First-principles data

Compound, Space group, System, Theory, Remark, Result
In2SnS, I-42d, Li interstitial, a hydrogen-like model (on r2SCAN+rVV10's band mass), a hydrogen-like estimate, "defect's donor level, below the conduction-band bottom 0.00 eV; defect's deepest level, from the nearer band edge 0.00 eV"
SmRhIn2, Cmcm, (010) facet, RPBE, -, adsorption energy of H by RPBE -0.06 eV; adsorption energy of S by RPBE -2.01 eV; adsorption energy of H less that of S by RPBE 1.95 eV
MnPdAs, P-62m, -, r²SCAN, -, volume 16.1 Å³/atom
Tl16Hg7TcTe16, P1, -, r²SCAN, -, largest atomic moment 3.02 μB; magnetisation 0.00 T; lead of parallel spins over the best other order -5 meV per magnetic atom
Co6Al19, C2/m, S interstitial, r²SCAN, -, binding energy of one added S atom 0.01 eV; volume that one added S atom takes up 9.0 Å³; change of the cell's net moment with one S atom added 0.00 μB
hexagonal NiSe, -, -, r2SCAN+rVV10, -, shear modulus 44 GPa; Young's modulus 115 GPa
Cd2GeAs4, Pnma, (001) surface, RPBE, "on (001), C next to Cd, O to As", barrier to splitting gaseous CO2 in RPBE 2.188 eV; transition-state energy for splitting CO2 in RPBE 2.19 eV
Mg2Hg3S5, I-4m2, -, HSE06, -, calculated least direct gap 1.65 eV; calculated band gap with spin-orbit coupling 1.64 eV
La3AgSn3, C2/m, -, r²SCAN, -, formation energy -0.81 eV/atom
RuPS, P21/c, -, r²SCAN, -, formation energy -0.78 eV/atom
NiPd3Si4, P21/m, -, r²SCAN, -, volume 14.1 Å³/atom
Ba5Sb2O2, P4/mmm, -, HSE06, -, formation energy -1.84 eV/atom
ordered Hg0.25Zn0.75Se, Pmn21, Ge replacing Se, "the study of a defect (r2SCAN+rVV10, against HSE06's band edges)", -, "defect's formation energy in mid-gap, under the growth that favours it 2.06 eV; defect's formation energy in mid-gap on its cheapest site, under the growth that favours it 2.06 eV"
M-fergusonite ErNbO4, -, -, r²SCAN, -, volume 12.0 Å³/atom
Pd6S, P4/mmm, -, r²SCAN, -, shear modulus 42 GPa; Young's modulus 116 GPa
Ti3PdZn2, P4mm, -, r²SCAN, the magnetic order is undecided, largest atomic moment 0.17 μB; magnetisation 0.03 T; size of the spin polarisation at Fermi level 4 %; lead of parallel spins over the best other order 0.0 meV per magnetic atom
β-NaCaAlF6, -, (30-32) facet, r²SCAN, -, surface energy 0.68 J/m2
AgCdGaTe3, C2221, missing Ag atom, a hydrogen-like model (on r2SCAN's band mass), a hydrogen-like estimate, "defect's acceptor level, above the valence-band top 0.04 eV; defect's deepest level, from the nearer band edge 0.04 eV"
Sr16Sc7GaW8O48, P-1, -, HSE06, -, density 6.53 g/cm³; energy above competing phases 18 meV/atom
Ti2Al, I4/mcm, (211) facet, r²SCAN, -, work function 4.11 eV
La2Cu2Al, Immm, -, r2SCAN+rVV10, -, shear modulus 17 GPa; Young's modulus 46 GPa
Chevrel phase CdMo6Se8, -, (10-11) facet, RPBE, -, adsorption energy of O by RPBE 0.75 eV; adsorption energy of CO by RPBE -1.05 eV; adsorption energy of O less that of CO by RPBE 1.80 eV
Bi8MnSb3S16Br4, P-1, -, r2SCAN+rVV10, the magnetic order is undecided, largest atomic moment 4.23 μB; magnetisation 0.06 T; size of the spin polarisation at Fermi level 53 %; lead of parallel spins over the best other order 0.0 meV per magnetic atom
SrPd2Tl2, Pnma, -, r²SCAN, -, calculated band gap 0.00 eV